Simulation summary

We ran r²SCAN ΔSCF on r²SCAN+rVV10 geometries on a surface Cu atom (bonded to 9 Cu, and to N of the adsorbate; 0.2 Å above the adsorbate-free surface's top heavy atom) beside intact adsorbed tBuNH2 on bare Cu(111) (coverage 1.14 per nm²) (remark: its lab check passed, but had no case like this) and found that its core-level Cu 2p3/2 binding energy (from the Fermi level, calibrated to one measured line) is 932.51 eV, its core-level Cu 2p3/2 binding-energy shift (relative to the substrate's own line) is -0.30 eV, its initial-state part of the Cu 2p3/2 shift (relative to the substrate's own line) is -0.22 eV and its final-state (screening) part of the Cu 2p3/2 shift (relative to the substrate's own line) is -0.08 eV.